We ran RPBE on a regular Ga-O bond near the interface of amorphous Al2O3 on amorphous InGa3Zn2O8 (0.9 Å into the amorphous InGa3Zn2O8 from interface 2, total charge 0, reaction: Ga-O + H2O → Ga-OH + H-O) (remark: one path at one site in one model; the reactants have a lower arrangement; not checked against measurements) and found that its energy of the initial state relative to the neutral site alone and H2O in the gas is 1.67 eV. When regular Al-O bonding site near the all-amorphous interface of Al2O3 on InGaZn4O7 (2.9 Å into the amorphous Al2O3 from interface 1, total charge 0, reaction: Al-O + H2O → Al-OH + H-O) is calculated with HISS (remark: one path at one site in one model; the bonds that change differ from those named; not checked against measurements), the energy of the initial state relative to the neutral site alone and H2O in the gas is 0.38 eV and the energy of the final state relative to the neutral site alone and H2O in the gas is 0.69 eV. We ran r²SCAN+rVV10 on a missing O atom near the interface of SiO2 with 4H-SiC(11-20) (0.0 Å into the amorphous SiO2 from interface 1, total charge 0, reaction: Si-Si + H2O → Si-OH + H-Si) (remark: one path at one site in one model; an end point may not be fully relaxed; may include a change elsewhere in the stack; not checked against measurements) and found that its energy of the initial state relative to the neutral site alone and H2O in the gas is 0.09 eV, its energy of the transition state relative to the neutral site alone and H2O in the gas is 1.41 eV and its energy of the final state relative to the neutral site alone and H2O in the gas is -0.26 eV. We ran HISS on V_O near the m-HfO2(001)/a-SiO2 interface (6.0 Å into the amorphous SiO2 from interface 1, total charge 0, reaction: Si-Si + H2O → Si-OH + H-Si) (remark: one path at one site in one model; may include a change elsewhere in the stack; not checked against measurements) and found that its energy of the initial state relative to the neutral site alone and H2O in the gas is -0.08 eV, its energy of the transition state relative to the neutral site alone and H2O in the gas is 1.99 eV and its energy of the final state relative to the neutral site alone and H2O in the gas is -0.71 eV. When regular Si-O bonding site near the all-amorphous interface of SiO2 on InGaZnO4 (0.1 Å into the amorphous InGaZnO4 from interface 2, total charge 0, reaction: Si-O + H2O → Si-OH + H-O) is calculated with DFT-HSE06 (remark: one path at one site in one model; not checked against measurements), the energy of the initial state relative to the neutral site alone and H2O in the gas is 0.50 eV and the energy of the transition state relative to the neutral site alone and H2O in the gas is 2.01 eV. We ran r²SCAN+rVV10 on a regular Si-Si bond near the interface of SiO2 on Si(001) (model 2) (1.9 Å into the Si from interface 1, total charge 0, reaction: Si-Si + H2O → Si-OH + H-Si) (remark: one path at one site in one model; not checked against measurements) and found that its energy of the initial state relative to the neutral site alone and H2O in the gas is -0.37 eV, its energy of the transition state relative to the neutral site alone and H2O in the gas is 1.38 eV and its energy of the final state relative to the neutral site alone and H2O in the gas is -0.80 eV. We ran DFT-r2SCAN on an O vacancy near the interface of HfO2/SiO2 on Si(001) (model 2) (0.8 Å into the amorphous SiO2 from interface 1, the upper (001) face of Si against SiO2, total charge 0, reaction: Si-Si + H2O → Si-OH + H-Si) (remark: one path at one site in one model; not checked against measurements) and found that its energy of the initial state relative to the neutral site alone and H2O in the gas is -0.19 eV, its energy of the transition state relative to the neutral site alone and H2O in the gas is 0.89 eV and its energy of the final state relative to the neutral site alone and H2O in the gas is -1.91 eV. When a vacant O site near the interface of orthorhombic-phase Hf0.5Zr0.5O2(100) on amorphous SiO2 (5.0 Å into the amorphous SiO2 from interface 1, total charge 0, reaction: Si-Si + H2O → Si-OH + H-Si) is calculated with RPBE (remark: one path at one site in one model; may include a change elsewhere in the stack; the start differs between HSE06 and r2SCAN; not checked against measurements), the energy of the initial state relative to the neutral site alone and H2O in the gas is 0.07 eV. We ran RPBE on a regular Si-O bond near the interface of Al2O3 on Si(001) (0.0 Å into the Si from interface 1, the upper (001) face of Si against Al2O3, total charge 0, reaction: Si-O + H2O → Si-OH + H-O) (remark: one path at one site in one model; the bonds that change differ from those named; not checked against measurements) and found that its energy of the initial state relative to the neutral site alone and H2O in the gas is 0.51 eV, its energy of the transition state relative to the neutral site alone and H2O in the gas is 2.59 eV and its energy of the final state relative to the neutral site alone and H2O in the gas is 1.84 eV. When non-defect Si–Si bond near the interface of Si(001) covered by Si4O5N2 (0.1 Å into the amorphous Si4O5N2 from interface 2, total charge 0, reaction: among the atoms of Si-Si + H2O, a step that breaks Si-Si and O-H and forms Si-H, Si-O and Si-H) is calculated with HISS (remark: one path at one site in one model; not checked against measurements), the energy of the initial state relative to the neutral site alone and H2O in the gas is 0.28 eV and the energy of the final state relative to the neutral site alone and H2O in the gas is 1.93 eV.